Computed values

[GGA-PBEsol] Pb3GeO8 (P-4m2) (remark: without LO-TO splitting): maximum zone-center phonon frequency (no LO-TO splitting) = 666 cm^-1
[GGA-PBEsol] MgCdZn2Te4 (P3m1) (remark: without LO-TO splitting): maximum zone-center phonon frequency (no LO-TO splitting) = 273 cm^-1
[rVV10] VWS3Se (P3m1) (remark: without LO-TO splitting): maximum zone-center phonon frequency (no LO-TO splitting) = 406 cm^-1
[GGA-PBEsol] Mg5ZnO6 (P-6m2), pressure: 8 GPa (remark: without LO-TO splitting): maximum zone-center phonon frequency (no LO-TO splitting) = 651 cm^-1
[PBEsol+U] AgNO3 (R-3c) (remark: without LO-TO splitting): maximum zone-center phonon frequency (no LO-TO splitting) = 1289 cm^-1
[LDA] Ni2AuPb (P4/mmm) (remark: without LO-TO splitting): maximum zone-center phonon frequency (no LO-TO splitting) = 199 cm^-1
[GGA-PBEsol] InAl5N6 (P31m) (remark: without LO-TO splitting): maximum zone-center phonon frequency (no LO-TO splitting) = 755 cm^-1
[HSE] Ba2IrO4 (I4/mmm), -0.5% uniaxial strain along [110] (remark: without LO-TO splitting): maximum zone-center phonon frequency (no LO-TO splitting) = 593 cm^-1
[r²SCAN] ZnAl2GeN4 (Pm) (remark: without LO-TO splitting): maximum zone-center phonon frequency (no LO-TO splitting) = 823 cm^-1
[r²SCAN] CaPdAlSi2 (I-4m2), +2.4% biaxial strain parallel to (100) (remark: without LO-TO splitting): maximum zone-center phonon frequency (no LO-TO splitting) = 401 cm^-1
[HSE] InGa4P3As2 (R3m) (remark: without LO-TO splitting): maximum zone-center phonon frequency (no LO-TO splitting) = 385 cm^-1
[r²SCAN] LuPd4In (F-43m), in the unit cell of LuCu4In (remark: without LO-TO splitting): maximum zone-center phonon frequency (no LO-TO splitting) = 411 cm^-1